SnF3(110) [Fm-3m] with a MoSe2(0001) [P6_3/mmc] overlayer by r2SCAN+rVV10 with HSE06 band edges → Ev(film) - Ev(substrate) 2.55 eV, Ec(film) - Ec(substrate) -0.0158 eV
Ta2O5(100) [C2/c]/WSe2(0001) [P6_3/mmc] interface by r2SCAN+rVV10 → ideal work of separation (W_sep) 0.425 J/m², shortest interatomic distance across the interface 3.08 angstrom, interface dipole Δ 0.272 eV
GaS/ZrNCl bilayer by r2SCAN+rVV10 with HSE06 band edges → Ec(top layer) - Ec(bottom layer) 1.02 eV
FePt(100) [P4/mmm]/TiSi2(010) [Cmcm] interface by r2SCAN+rVV10 → shortest interatomic distance across the interface 2.34 angstrom
interface between Rh(111) and rhombohedral perovskite-type LaAlO3(10−10) by r2SCAN+rVV10 with HSE06 band edges → Schottky barrier to the conduction band 2.44 eV
MoS2 on GaSe by HSE06 with r2SCAN's spin-orbit shift → calculated band gap Eg of the bottom layer 2.98 eV, calculated band gap Eg of the top layer 2.07 eV
BaCu2O2(100) [I4_1/amd] with a SrMg(111) [Pm-3m] overlayer by r2SCAN+rVV10 with HSE06 band edges (remark: this method failed a lab check: a barrier's change between two metals on one substrate) → Schottky barrier to the conduction band 0.193 eV, Schottky barrier to the valence band 2.39 eV
CaS(100) [Fm-3m]/Ba2NF(10-14) [R-3m] interface by r2SCAN+rVV10 → ideal work of separation (W_sep) 0.922 J/m², shortest interatomic distance across the interface 2.46 angstrom, interface dipole Δ 2.02 eV
Ni3Sn4(001) [C2/m]/Sc2S3(111) [Fddd] interface by r2SCAN+rVV10 → shortest interatomic distance across the interface 2.14 angstrom, interface dipole Δ -0.801 eV
P63/mmc GaS(0001) on P63mc ZnO(10-10) by r2SCAN+rVV10 → ideal work of separation (W_sep) 0.416 J/m², shortest interatomic distance across the interface 3.05 angstrom, interface dipole Δ -0.330 eV
GaP(001)–HfB2 interface by r2SCAN meta-GGA → areal energy density of the interface 1.66 J/m²
As2Te3(201) [C2/m]/CuAlS2(110) [I-42d] interface by r2SCAN+rVV10 → ideal work of separation (W_sep) 0.299 J/m², shortest interatomic distance across the interface 2.68 angstrom, interface dipole Δ -0.919 eV
CdTe(110) [F-43m]/YNiBi(110) [F-43m] interface by r2SCAN+rVV10 → ideal work of separation (W_sep) 1.44 J/m², shortest interatomic distance across the interface 2.63 angstrom, interface dipole Δ 0.279 eV
PdHg(110) [P4/mmm]/Te2O5(001) [P2_1] interface by r2SCAN+rVV10 (remark: this method failed a lab check: work of separation) → ideal work of separation (W_sep) 0.508 J/m²
SiC(110) [F-43m] with an IrO2(100) [P4_2/mnm] overlayer by r2SCAN+rVV10 with HSE06 band edges (remark: this method failed a lab check: a barrier's change between two metals on one substrate) → Schottky barrier to the conduction band 1.28 eV, Schottky barrier to the valence band 0.940 eV [experimental value: IrO2 on SiC (4H): Schottky barrier for electrons 1.64 eV (298 K, as-deposited contact, zero-bias apparent barrier, I-V)]
P63/mmc Hf(0001) on I4/mcm CoSn2(100) by r2SCAN+rVV10 → ideal work of separation (W_sep) 2.53 J/m², shortest interatomic distance across the interface 2.85 angstrom, junction contact potential 0.247 eV